Calculated properties

Formula & Space group & System & Theory & Remark & Substitution energy [eV] \\
\hline
Ag$_2$HPO$_4$ & No. 151 & Ni dopant on an Ag site ($\mathrm{Ni_{Ag}}$) (5-fold site), 1 in 6 & r2SCAN meta-GGA & - & 0.25 \\
Ga$_2$S$_3$ & - & Zn dopant on a Ga site ($\mathrm{Zn_{Ga}}$) (6-fold site) in a sheet, 1 in 16 & GGA-PBEsol & - & 1.29 \\
Pt$_3$Au$_2$ & No. 164 & Cu dopant on an Au site ($\mathrm{Cu_{Au}}$), 1 in 14 & r2SCAN+SOC & doubtful: it includes the strain energy of another functional's geometry & -0.48 \\
HgSe & No. 136 & Ga dopant on a Hg site ($\mathrm{Ga_{Hg}}$), 1 in 16 & r2SCAN meta-GGA & doubtful & -0.43 \\